Formula	System	Functional	Remark	Most-stable-site segregation energy, bulk NiAl same-site reference, negative when bound [eV]
symmetric Σ9 (221)[11̄0] tilt boundary with Mg-for-Ni substitution in NiAl (CsCl prototype)	1.35 solute atoms per nm²	GGA-PBEsol	not checked against measurements; a lower structure may exist	-0.62